N-terminated rock-salt TaN(111) barrier layer of 7 atomic planes between fcc Cu(111) leads, listed from the bottom up, matched at 13:9:13 surface cells, strained by up to 1.5%, each crystal's close-packed rows turned from the last one's by 14° then 14°, the two leads aligned by r²SCAN (remark: an idealized interface; a layer is distorted or partly rebuilt) → areal Bader charge density of the bottom Cu -2.0 e/nm², net Bader charge of the TaN normalised by interface area 3.1 e/nm², σ$_{Bader}$(Cu, top) -1.2 e/nm²